With r2SCAN meta-GGA, we obtain for SnSi$_4$CGe$_4$ [Cm] a density of states within about 0.2 eV of the Fermi level of 0.071 states/eV per atom.